Pb3Se2S [Cmcm] was studied in MACE-MPA-0 (machine-learned potential), where its E_form equals -0.52 eV per atom. Within DFT-HSE06, a (111)-oriented Hf6Zr2N surface [Fm-3m] (10.3 Å thick film) is found to have a mean density of states in a window of roughly ±0.2 eV centred on EF of 0.938 states/eV per atom. Within DFT-HSE06, Co replacing Si (site 4 of 5) in SiC (silicon carbide) [P3m1] (site fraction 1/20) (remark: doubtful) is found to have a computed largest energy gap near the Fermi level of 0.508 eV. Measurements on undoped SiC (6H, P63mc) find a band gap of 3.02 eV. a (10-10)-oriented Ti2NbRu6Al3 surface [P-3m1] (3.7 Å thick film) was studied in optPBE-vdW, where its mean density of states in a window of roughly ±0.2 eV centred on EF equals 1.024 states/eV per atom. Within PBEsol+DMFT, Ni5Cu2Au2 [Immm] is found to have a max. long-lived d moment (PM state) of 0.340 μ_B, a maximum short-time (τ = 0) d-shell moment of 1.019 μ_B and a m*/m_band of 2.381. Within DFT-r2SCAN, Lu2HfIn5 [Cmmm] is found to have a Hf–neighbour distance averaged over the 12 closest atoms of 3.198 Å. Ca2Au4InAl3 [P-4m2] was studied in r2SCAN+SOC, where its mean density of states in a window of roughly ±0.4 eV centred on EF equals 0.390 states/eV per atom. Co3Si [P6_3/mmc] was studied in optB88-vdW, where its mean density of states in a window of roughly ±0.4 eV centred on EF equals 1.289 states/eV per atom. A 2D form of SnHgSe2 [R3m] (3L) was studied in r2SCAN+D3(BJ), where its cleaving energy equals 0.40 J/m^2. a (111)-oriented antifluorite dimagnesium carbide surface (12.5 Å thick film) was studied in HSE12s, where its ionization potential equals 3.21 eV. a (010)-oriented NbCo2B2 surface [Cmc2_1] (4.7 Å thick film) was studied in DFT-PBEsol, where its surface energy σ equals 3.47 J/m^2. Within DFT-r2SCAN, a neutral Fe-on-Ta antisite in TaFe4In [F-43m] (supercell size: 24 atoms) is found to have a mean density of states in a window of roughly ±0.4 eV centred on EF of 0.727 states/eV per atom, a near-EF spin polarization of -28.10 %, a net μ_spin per cell of 37.33 μ_B and a largest atomic spin magnetic moment of 3.070 μ_B.